Calculated properties

Crystal; Space group; Case; Method; Result
rhombohedral ordered Ga2Si0.5Ge1.5O7; R-3m, No. 166; -; DFT (r2SCAN); "lowest optical phonon at the zone centre (negative if imaginary) -151.3 cm⁻¹; mean electronic relative permittivity 4.291; long-wavelength refractive index (mean over directions) 2.071"
cubic SnS2; Fd-3m, No. 227; uniaxial [001] strain of -3.6%; CHGNet 0.3.0 (machine-learned potential); lowest optical phonon at the zone centre (negative if imaginary) 48.90 cm⁻¹
Hg2Cd2Se3Te; Pm; +1.5% biaxial strain in the (100) plane, other dimensions held; DFT (PBEsol); lowest optical phonon at the zone centre (negative if imaginary) 22.90 cm⁻¹
orthorhombic CdGe2SiP4; Fmm2, No. 42; -; DFT (PBEsol); lowest optical phonon at the zone centre (negative if imaginary) 72.24 cm⁻¹
rhombohedral BaSnF6; R-3m, No. 166; -; DFT (r2SCAN); "lowest optical phonon at the zone centre (negative if imaginary) -55.79 cm⁻¹; mean electronic relative permittivity 2.280; long-wavelength refractive index (mean over directions) 1.510; birefringence (extraordinary less ordinary index) 0.029"
RbClF2; R-3m; -; DFT (r2SCAN); "lowest optical phonon at the zone centre (negative if imaginary) 62.62 cm⁻¹; mean electronic relative permittivity 2.008; long-wavelength refractive index (mean over directions) 1.417; birefringence (extraordinary less ordinary index) 0.236"
monoclinic W2Ta2C3; C2/m, No. 12; -; DFT (r2SCAN); lowest optical phonon at the zone centre (negative if imaginary) 113.6 cm⁻¹
trigonal Ca3LaAl8; P3m1, No. 156; -; DFT (PBEsol); "lowest optical phonon at the zone centre (negative if imaginary) 106.0 cm⁻¹; resistivity from phonons at 300 K (in the basal plane) 32.60 μΩ cm; resistivity from phonons at 300 K (along c) 33.19 μΩ cm; electron-phonon coupling constant λ 0.394; electrons' mean free path at 300 K 6.176 nm"
trigonal RbLiTeCl6; P312, No. 149; -; DFT (PBEsol); "lowest optical phonon at the zone centre (negative if imaginary) 42.38 cm⁻¹; mean electronic relative permittivity 3.122; long-wavelength refractive index (mean over directions) 1.767; birefringence (extraordinary less ordinary index) -0.149"
hexagonal Zr2S; P6_3/mmc, No. 194; -; optPBE-vdW; lowest optical phonon at the zone centre (negative if imaginary) 84.28 cm⁻¹
orthorhombic Hf5Al; Cmmm, No. 65; -; DFT (PBEsol); lowest optical phonon at the zone centre (negative if imaginary) 79.48 cm⁻¹
L12 TaCo3; Pm-3m, No. 221; -; hybrid DFT (HSE06); lowest optical phonon at the zone centre (negative if imaginary) 178.8 cm⁻¹